Simulation summary

PBE predicts that cotunnite hafnium oxide (space group No. 62) (biaxial ε_∥ = -2%, (010) plane) has a d_max from Hf to its first coordination shell of 2.279 Å and a lattice strain Δd/d_0 of the (010) planes of 1.815 %. PBEsol predicts that Co4HfZrSi4 (space group C2/m) (-0.8% biaxial strain in the (001) plane) has a d_max from Hf to its first coordination shell of 3.037 Å and a lattice strain Δd/d_0 of the (001) planes of 0.639 %.